Computed values

| formula | symmetry | functional | result |
|---|---|---|---|
| Ba3MgRuIrO9 | P-3m1 | r2SCAN | sizes of spin moments (with spin-orbit coupling, Ru) 1.38 μB; sizes of spin moments (with spin-orbit coupling, Ir) 0.61 μB |
| HfVPd6 | P6_3/mmc | r2SCAN | sizes of spin moments (with spin-orbit coupling, V) 1.78 μB |